When GeSi2Se6 (C2/c, #15) is calculated with r²SCAN+rVV10, the ΔHf is -0.38 eV atom⁻¹.
When Mg2Rh2Ge3 (C2/m, #12) is calculated with r²SCAN, the ΔHf is -0.46 eV atom⁻¹.
We ran r²SCAN on Zr4C2BiSb (P-6m2, #187) and found that its ΔHf is -0.83 eV atom⁻¹.
When RbInVBr6 (P-31c, #163) is calculated with r²SCAN+U+rVV10, the ΔHf is -1.29 eV atom⁻¹.
We ran r²SCAN on BaAg6Se4 (I4/mmm, #139) and found that its ΔHf is -0.51 eV atom⁻¹.
When Th2Pt4BeSi3 (P-4m2, #115) is calculated with r²SCAN, the ΔHf is -1.14 eV atom⁻¹.
We ran r²SCAN+U on CuNiPuO6 (P42nm, #102) and found that its ΔHf is -1.64 eV atom⁻¹.
When Cr3NiRh6 (P21/m, #11) is calculated with r²SCAN, the ΔHf is -0.10 eV atom⁻¹.